DFT results

Crystal  Symmetry  Method  Result
Ba2Cu2As3  Cmcm  r2SCAN+rVV10  mean Bader atomic volume of barium 26.6 Å^3; mean Bader atomic volume of copper 17.0 Å^3; mean Bader atomic volume of arsenic 28.8 Å^3
ZrCuGeP  P4/nmm  DFT-r2SCAN  ρλ along the worst axis 77.1 ×10⁻¹⁶ Ω m²